First-principles data

Crystal & System & Theory & Remark & Result \\
\hline
a 4-atom Mn cluster on α-cristobalite SiO2(101) with 2.4 OSiMe3 and 2.4 OH per nm² & lowest form found, unreacted with the surface & DFT (PBEsol) & the same calculation in r2SCAN+rVV10 missed its lab check; an atom lies within the surface; may include a change of the surface itself; includes the cost of raising sunken adatoms to the surface; rests on an intact structure that is metastable against reacting with the surface; a cluster changed between flat and heaped in this method; the flat form may be barely stable, or a saddle; its magnetic state differs between methods; the flat form isn't level & E$_{b}$/n relative to isolated adatoms (positive = attractive) 1.15 eV; energy to remove one atom from the cluster as an isolated adatom 1.90 eV \\
supported Fe_2 on the bare CoSi$_{2}$(111) surface terminated by the Si-Co-Si trilayer & most stable structure located, not reacted with the substrate & r²SCAN+rVV10 & this method missed its lab check & E$_{b}$/n relative to isolated adatoms (positive = attractive) -0.87 eV; energy to remove one atom from the cluster as an isolated adatom -1.73 eV; energy per metal atom referenced to the bulk phase of the metal 0.20 eV; cluster binding energy per atom with respect to atoms in vacuum (> 0 if bound) 4.69 eV \\
5-atom Nb cluster on bare Ta-terminated θ-TaN(0001) & most stable structure located, not reacted with the substrate & r²SCAN+rVV10 & this method missed its lab check; the program warned about an electronic state; the slab's magnetism may be an artefact & E$_{b}$/n relative to isolated adatoms (positive = attractive) 0.34 eV; energy to remove one atom from the cluster as an isolated adatom 0.35 eV; energy per metal atom referenced to the bulk phase of the metal 0.28 eV; cluster binding energy per atom with respect to atoms in vacuum (> 0 if bound) 6.48 eV; ΔE of fission into supported clusters of size 3 and 2 0.49 eV \\
Ru_4 on hydroxylated monoclinic HfO$_{2}$(-111), terminal OH density 2.3 nm⁻², bridging OH density 2.3 nm⁻² & most stable structure located, not reacted with the substrate & r²SCAN+rVV10 & this method missed its lab check; the intact adatom is only metastable; rests on an intact structure that is metastable against reacting with the surface & E$_{b}$/n relative to isolated adatoms (positive = attractive) 1.07 eV; energy to remove one atom from the cluster as an isolated adatom 1.92 eV \\
a 4-atom Sn cluster on bare wurtzite ZnO(10-10) & lowest form found, unreacted with the surface & HSE06+D3(BJ)//r²SCAN+rVV10 & the same calculation in r2SCAN+rVV10 missed its lab check; rests on an intact structure that is metastable against reacting with the surface & E$_{b}$/n relative to isolated adatoms (positive = attractive) 0.95 eV \\
a 5-atom Mg cluster on monolayer MoTe2 & lowest form found, unreacted with the surface & rev-vdW-DF2 & the same calculation in r2SCAN+rVV10 missed its lab check & E$_{b}$/n relative to isolated adatoms (positive = attractive) 0.32 eV; energy to remove one atom from the cluster as an isolated adatom 0.52 eV; energy per metal atom referenced to the bulk phase of the metal 0.76 eV; cluster binding energy per atom with respect to atoms in vacuum (> 0 if bound) 0.61 eV; ΔE of fission into supported clusters of size 3 and 2 0.60 eV \\
supported Fe_4 cluster on 1L HfS$_{2}$ (1T polytype) & most stable structure located, not reacted with the substrate & rev-vdW-DF2 & the same calculation in r2SCAN+rVV10 missed its lab check & E$_{b}$/n relative to isolated adatoms (positive = attractive) -0.25 eV; energy to remove one atom from the cluster as an isolated adatom -0.13 eV; energy per metal atom referenced to the bulk phase of the metal 1.39 eV; cluster binding energy per atom with respect to atoms in vacuum (> 0 if bound) 3.64 eV \\
Sn_3 on clean W-terminated WC(0001) & most stable structure located, not reacted with the substrate & DFT (PBEsol) & the same calculation in r2SCAN+rVV10 missed its lab check & E$_{b}$/n relative to isolated adatoms (positive = attractive) 0.48 eV; energy to remove one atom from the cluster as an isolated adatom 0.84 eV \\
Fe_2/4H-SiC(0001) with each topmost Si atom capped by one H & lowest-energy isomer located, incl. any surface reaction & rev-vdW-DF2 & the same calculation in r2SCAN+rVV10 missed its lab check; it reacts with the surface, and a lower structure may well be missing & E$_{b}$/n relative to isolated adatoms (positive = attractive) 0.53 eV; energy per metal atom referenced to the bulk phase of the metal 2.44 eV; cluster binding energy per atom with respect to atoms in vacuum (> 0 if bound) 2.59 eV \\
monolayer MoSe$_{2}$ with an adsorbed Sb_5 cluster & most stable structure located, not reacted with the substrate & DFT (PBEsol) & the same calculation in r2SCAN+rVV10 missed its lab check & E$_{b}$/n relative to isolated adatoms (positive = attractive) 2.23 eV; energy to remove one atom from the cluster as an isolated adatom 1.67 eV; cluster binding energy per atom with respect to atoms in vacuum (> 0 if bound) 2.56 eV; ΔE of fission into supported clusters of size 3 and 2 2.47 eV \\
Pd3/Ag(111) & most stable structure located, not reacted with the substrate & RPBE & the same calculation in r2SCAN+rVV10 missed its lab check & E$_{b}$/n relative to isolated adatoms (positive = attractive) 0.29 eV; energy to remove one atom from the cluster as an isolated adatom 0.54 eV; cluster binding energy per atom with respect to atoms in vacuum (> 0 if bound) 2.36 eV \\
Nb_6 cluster on β-Si$_{3}$N$_{4}$(10-10) with 4.5 NH$_{2}$ and 4.5 NH groups per nm² & most stable structure located, not reacted with the substrate & r²SCAN+rVV10 & this method missed its lab check; rests on an intact structure that is metastable against reacting with the surface & E$_{b}$/n relative to isolated adatoms (positive = attractive) 2.61 eV; energy to remove one atom from the cluster as an isolated adatom 3.60 eV; energy per metal atom referenced to the bulk phase of the metal 2.41 eV; cluster binding energy per atom with respect to atoms in vacuum (> 0 if bound) 4.35 eV; ΔE of fission into supported clusters of size 4 and 2 4.87 eV; ΔE of fission into supported clusters of size 3 and 3 4.63 eV \\
W_5 on clean RuAl(110) & most stable structure located, not reacted with the substrate & DFT (PBEsol) & the same calculation in r2SCAN+rVV10 missed its lab check & E$_{b}$/n relative to isolated adatoms (positive = attractive) 0.45 eV; energy to remove one atom from the cluster as an isolated adatom 1.21 eV; energy per metal atom referenced to the bulk phase of the metal 1.50 eV; cluster binding energy per atom with respect to atoms in vacuum (> 0 if bound) 7.64 eV; ΔE of fission into supported clusters of size 3 and 2 1.58 eV \\
cluster of 2 Bi atoms on the clean β-Mo$_{2}$N(001) surface & most stable structure located, not reacted with the substrate & DFT (PBEsol) & the same calculation in r2SCAN+rVV10 missed its lab check; a much lower form may have been missed & E$_{b}$/n relative to isolated adatoms (positive = attractive) -0.68 eV; energy to remove one atom from the cluster as an isolated adatom -1.35 eV; cluster binding energy per atom with respect to atoms in vacuum (> 0 if bound) 3.80 eV \\
a 4-atom In cluster on Si(111), with one CH3 on each top Si atom & lowest form found, unreacted with the surface & r²SCAN+rVV10 & this method missed its lab check & E$_{b}$/n relative to isolated adatoms (positive = attractive) 1.16 eV; energy to remove one atom from the cluster as an isolated adatom 1.90 eV; cluster binding energy per atom with respect to atoms in vacuum (> 0 if bound) 1.43 eV; ΔE of fission into supported clusters of size 2 and 2 1.98 eV \\
Sb3/Rh(111) & most stable structure located, not reacted with the substrate & DFT (PBEsol) & the same calculation in r2SCAN+rVV10 missed its lab check & E$_{b}$/n relative to isolated adatoms (positive = attractive) -0.01 eV; energy to remove one atom from the cluster as an isolated adatom -0.04 eV; cluster binding energy per atom with respect to atoms in vacuum (> 0 if bound) 5.00 eV \\
a 4-atom Sn cluster on bare TaC(100) & lowest form found, unreacted with the surface & r²SCAN+rVV10 & this method missed its lab check & E$_{b}$/n relative to isolated adatoms (positive = attractive) 0.00 eV; energy to remove one atom from the cluster as an isolated adatom -0.08 eV; cluster binding energy per atom with respect to atoms in vacuum (> 0 if bound) 3.69 eV; ΔE of fission into supported clusters of size 2 and 2 -0.17 eV \\
Mn_6 on clean MgO(100) & most stable structure located, not reacted with the substrate & HSE06+D3(BJ)//r²SCAN+rVV10 & the same calculation in r2SCAN+rVV10 missed its lab check & E$_{b}$/n relative to isolated adatoms (positive = attractive) 0.63 eV; cluster binding energy per atom with respect to atoms in vacuum (> 0 if bound) 1.52 eV; ΔE of fission into supported clusters of size 4 and 2 1.37 eV \\
Co_3 on clean InP(110) & lowest-energy isomer located, incl. any surface reaction & DFT (PBEsol) & the same calculation in r2SCAN+rVV10 missed its lab check; an atom lies within the surface; may include a change of the surface itself; it reacts with the surface, and a lower structure may well be missing & E$_{b}$/n relative to isolated adatoms (positive = attractive) 0.64 eV \\
a 5-atom Sn cluster on a free monolayer of MoS2, with one top S in 16 missing & lowest form found, unreacted with the surface & rev-vdW-DF2 & the same calculation in r2SCAN+rVV10 missed its lab check; each separated part has a vacancy of its own & E$_{b}$/n relative to isolated adatoms (positive = attractive) -0.30 eV; ΔE of fission into supported clusters of size 3 and 2 0.40 eV \\
a 6-atom Al cluster on bare TiC(100) & lowest form found, unreacted with the surface & r²SCAN+rVV10 & this method missed its lab check; a much lower form may have been missed & E$_{b}$/n relative to isolated adatoms (positive = attractive) 0.98 eV; energy per metal atom referenced to the bulk phase of the metal -0.11 eV; cluster binding energy per atom with respect to atoms in vacuum (> 0 if bound) 3.85 eV; ΔE of fission into supported clusters of size 4 and 2 1.82 eV; ΔE of fission into supported clusters of size 3 and 3 2.91 eV \\
Sb3/Al(111) & most stable structure located, not reacted with the substrate & RPBE & the same calculation in r2SCAN+rVV10 missed its lab check & E$_{b}$/n relative to isolated adatoms (positive = attractive) -0.18 eV; energy to remove one atom from the cluster as an isolated adatom -0.19 eV; cluster binding energy per atom with respect to atoms in vacuum (> 0 if bound) 2.66 eV \\
2-atom Pd cluster on bare C54-TiSi$_{2}$(001) & lowest-energy isomer located, incl. any surface reaction & r²SCAN+rVV10 & this method missed its lab check; may include a change of the surface itself; it reacts with the surface, and a lower structure may well be missing; the thin slab distorts; the surface is metastable, as it has a lower form & E$_{b}$/n relative to isolated adatoms (positive = attractive) -0.34 eV; cluster binding energy per atom with respect to atoms in vacuum (> 0 if bound) 5.24 eV \\
monolayer WS$_{2}$ with an adsorbed Fe_3 cluster & most stable structure located, not reacted with the substrate & DFT (PBEsol) & the same calculation in r2SCAN+rVV10 missed its lab check; rests on an intact structure that is metastable against reacting with the surface; the flat form isn't level & E$_{b}$/n relative to isolated adatoms (positive = attractive) 0.57 eV; energy to remove one atom from the cluster as an isolated adatom 1.07 eV; energy per metal atom referenced to the bulk phase of the metal 2.51 eV; cluster binding energy per atom with respect to atoms in vacuum (> 0 if bound) 3.14 eV \\
Zn_5 cluster on Mo(110) with a 1/2 ML (2×1) O overlayer in threefold hollows & most stable structure located, not reacted with the substrate & DFT (PBEsol) & the same calculation in r2SCAN+rVV10 missed its lab check; a larger cell may hold a lower, longer shape; the flat form isn't level & E$_{b}$/n relative to isolated adatoms (positive = attractive) 0.21 eV; energy per metal atom referenced to the bulk phase of the metal 0.34 eV; cluster binding energy per atom with respect to atoms in vacuum (> 0 if bound) 1.25 eV; ΔE of fission into supported clusters of size 3 and 2 -0.05 eV \\
Mg_4 on F-terminated TiN(111), F filling every site of the next N layer & most stable structure located, not reacted with the substrate & DFT (PBEsol) & the same calculation in r2SCAN+rVV10 missed its lab check; an idealized termination & E$_{b}$/n relative to isolated adatoms (positive = attractive) 0.49 eV; energy to remove one atom from the cluster as an isolated adatom 0.58 eV; energy per metal atom referenced to the bulk phase of the metal 1.18 eV; cluster binding energy per atom with respect to atoms in vacuum (> 0 if bound) 0.54 eV; ΔE of fission into supported clusters of size 2 and 2 0.86 eV \\
Bi_6 on clean RuO$_{2}$(110) & most stable structure located, not reacted with the substrate & r²SCAN+rVV10 & this method missed its lab check; a larger cell may hold a lower, longer shape; the slab's magnetism may be an artefact & E$_{b}$/n relative to isolated adatoms (positive = attractive) 0.46 eV; energy to remove one atom from the cluster as an isolated adatom 0.56 eV; cluster binding energy per atom with respect to atoms in vacuum (> 0 if bound) 2.91 eV; ΔE of fission into supported clusters of size 4 and 2 0.06 eV; ΔE of fission into supported clusters of size 3 and 3 0.29 eV \\
Zn_3 on clean ZrN(100) & most stable structure located, not reacted with the substrate & RPBE & the same calculation in r2SCAN+rVV10 missed its lab check & E$_{b}$/n relative to isolated adatoms (positive = attractive) 0.17 eV; energy per metal atom referenced to the bulk phase of the metal 0.44 eV; cluster binding energy per atom with respect to atoms in vacuum (> 0 if bound) 0.30 eV \\
a 5-atom Bi cluster on bare Ge(100), with buckled dimers (p(2×2)) & lowest form found, unreacted with the surface & DFT (PBEsol) & the same calculation in r2SCAN+rVV10 missed its lab check; may include a change of the surface itself & E$_{b}$/n relative to isolated adatoms (positive = attractive) 0.48 eV; energy to remove one atom from the cluster as an isolated adatom 0.06 eV \\
W_2 on clean GaAs(110) & lowest-energy isomer located, incl. any surface reaction & HSE06+D3(BJ)//r²SCAN+rVV10 & the same calculation in r2SCAN+rVV10 missed its lab check; may include a change of the surface itself; an atom lies within the surface; it reacts with the surface, and a lower structure may well be missing & E$_{b}$/n relative to isolated adatoms (positive = attractive) 0.66 eV \\